Simulation summary

* trigonal Ag3CuAl2 (#156): r2SCAN e-ph resistivity at room temperature (I ∥ ab) 10.46 uOhm cm, dimensionless electron–phonon coupling λel-ph 0.363, electron mean free path at room temperature 13.47 nm
* trigonal NbWSSe3 (#156): BEEF-vdW formation enthalpy -0.73 eV atom⁻¹
* hexagonal CaAuAs (#186): PET-MAD-S 1.6 (machine-learned potential) (remark: doubtful) isotropic shear modulus μ (Hill approximation) 30.03 GPa, aggregate Young's modulus Y (VRH) 77.48 GPa, elastic stiffness coefficient c11 135.8 GPa, elastic stiffness coefficient c12 66.58 GPa, elastic stiffness coefficient c13 26.90 GPa, elastic stiffness coefficient c33 78.60 GPa
* monoclinic In3GaAlP5 (#8), at a pressure of 6 GPa: PBEsol computed band gap 1.25 eV
* cubic MgSc3N (#221): LDA cell volume per atom 17.3 Å³/atom
* trigonal Pb2HgZn3O6 (#156): r2SCAN conduction-band effective mass 0.19 mₑ
* orthorhombic SnGe5 (#44), +3% biaxial strain parallel to (010): r2SCAN cell volume per atom 25.9 Å³/atom
* monoclinic HfTaSe2Te2 (#10): BEEF-vdW cell volume per atom 27.7 Å³/atom
* rhombohedral AlTe (#166): r2SCAN+D3(BJ) (remark: doubtful: two programs disagree under rev-vdW-DF2) lattice thermal conductivity (κxx + κyy + κzz)/3 at room temperature 12.01 W/mK, κL perpendicular to c at room temperature 17.27 W/mK, κl,avg (300 K, no isotope scattering) 12.94 W/mK
* Ca2ZrTiO6 (C2/m): LDA (remark: doubtful: it includes the strain energy of another functional's geometry) formation enthalpy -3.63 eV atom⁻¹
* rhombohedral SrZnC2O6 (#148): HSE06 computed Eg^dir 6.754 eV, direction-averaged hole mass mh (harmonic mean) 2.784 mₑ, isotropic shear modulus μ (Hill approximation) 32.51 GPa, aggregate Young's modulus Y (VRH) 87.17 GPa, elastic stiffness coefficient c11 174.0 GPa, elastic stiffness coefficient c12 84.57 GPa
* trigonal Al3NPAs (#156), -1% uniaxial deformation along [1-100]: r2SCAN lattice parameter along the a axis 3.640 angstrom, lattice constant c 18.20 angstrom, mass density 3.171 g/cm^3, avg. NN distance rNN 2.144 angstrom, minimum first-shell distance around N 1.887 angstrom, longest N–neighbour distance in the first coordination sphere 1.889 angstrom
* orthorhombic BePbS2 (#26): HSE06 cell volume per atom 23.7 Å³/atom
* tetragonal W3Mo2Ru (#123): PBEsol cell volume per atom 15.2 Å³/atom
* tetragonal TiPd2Sb (#123): HSE06 cell volume per atom 16.5 Å³/atom
* rhombohedral In4Al3Sb6As (#160): PBEsol+D3(BJ) (remark: doubtful: it includes the strain energy of another functional's geometry) formation enthalpy 0.01 eV atom⁻¹